DFT results

[r²SCAN] Cu₂SiSe₃ (010) surface (space group Imm2, #44): WF = 4.53 eV